{"compound": "Ba5Ti4MoO15", "space_group": "Cmmm", "method": "r2SCAN+U", "magnetic moment per atom [Bohr magnetons per atom]": 0.0}
{"compound": "Cr6O11", "space_group": "P-1", "system": "(110) surface", "method": "r2SCAN", "vacuum work function [eV]": 5.7}
{"compound": "Ca2Hf3O8", "space_group": "C2/m", "method": "r2SCAN", "density ρ [g/cm^3]": 6.75, "energy relative to competing phases [meV/atom]": 62, "atomisation energy per atom [eV/atom]": 7.16}
{"compound": "tetragonal chromium monoboride", "method": "r2SCAN", "remark": "the magnetic order is undecided", "magnetic moment per atom [Bohr magnetons per atom]": 0.0}
{"compound": "orthorhombic BaCaF4", "space_group": "Cmc2_1, #36", "method": "r2SCAN", "density ρ [g/cm^3]": 3.98, "energy relative to competing phases [meV/atom]": 71, "atomisation energy per atom [eV/atom]": 5.42}
{"compound": "(110) orthorhombic Cs2SiP2 surface", "space_group": "Ibam, #72", "method": "r2SCAN", "E_surf [J/m^2]": 0.1}
{"compound": "hexagonal BaZnGe", "space_group": "P6_3/mmc, #194", "method": "the RPA on formation and cohesion (on r2SCAN's orbitals)", "RPA atomization energy per atom [eV/atom]": 2.83, "formation energy from exact exchange plus RPA correlation (EXX+RPA) [eV/atom]": -0.572}
{"compound": "YNi2Ga", "space_group": "Pmma", "method": "r2SCAN", "bulk modulus B [GPa]": 107}
{"compound": "orthorhombic MgV4O10", "space_group": "Amm2, #38", "method": "r2SCAN+U", "formation energy from the elements [eV/atom]": -2.4}
{"compound": "Zn2SnSiAs4", "space_group": "I-4", "method": "r2SCAN+rVV10", "bulk modulus B [GPa]": 71}
{"compound": "monoclinic KBi5S8", "space_group": "Cm, #8", "method": "HSE06", "computed band gap Eg [eV]": 1.5}
{"compound": "orthorhombic TaW3", "space_group": "Immm, #71", "method": "r2SCAN", "magnetic moment per atom [Bohr magnetons per atom]": 0.0}
{"compound": "TaS", "space_group": "R-3m", "method": "r2SCAN+rVV10", "cell volume per atom [A^3/atom]": 19}
{"compound": "(012) orthorhombic Li3MoO4 surface", "space_group": "Pmmn, #59", "method": "r2SCAN", "vacuum work function [eV]": 2.9}
{"compound": "rhombohedral Li4LaP2", "space_group": "R-3m, #166", "method": "r2SCAN", "cell volume per atom [A^3/atom]": 17}
{"compound": "orthorhombic AlSiCN", "space_group": "Pmc2_1, #26", "method": "r2SCAN", "cell volume per atom [A^3/atom]": 10}
{"compound": "Pm2RhSi3", "space_group": "P6/mmm", "method": "r2SCAN", "cell volume per atom [A^3/atom]": 20}
{"compound": "(011) monoclinic Li2SnS3 surface", "space_group": "C2/c, #15", "method": "r2SCAN", "E_surf [J/m^2]": 0.5}
{"compound": "monoclinic SiSeS", "space_group": "P2_1/c, #14", "method": "HSE06+D3", "cell volume per atom [A^3/atom]": 23}
{"compound": "orthorhombic ThCoGa4", "space_group": "Cmcm, #63", "method": "r2SCAN", "bulk modulus B [GPa]": 109}
{"compound": "tetragonal Mn8Co", "space_group": "I4/mmm, #139", "method": "r2SCAN+DMFT at 600 K with a fixed double counting, paramagnetic", "DMFT bandgap Eg in the PM phase [eV]": 0.0, "maximum root-mean-square z component of the instantaneous local moment in DMFT [Bohr magnetons]": 3.44, "largest long-time local moment (z component, paramagnetic DMFT) [Bohr magnetons]": 3.17}
{"compound": "monoclinic Li4P2O8·4H2O", "space_group": "P2_1/c, #14", "method": "r2SCAN+rVV10", "shear modulus G [GPa]": 21, "tensile modulus [GPa]": 55}
{"compound": "tetragonal Mg3MnTe4", "space_group": "P-4m2, #115", "method": "r2SCAN", "bulk modulus B [GPa]": 38}
{"compound": "β-Ti3Au", "method": "r2SCAN", "shear modulus G [GPa]": 76.6, "tensile modulus [GPa]": 195}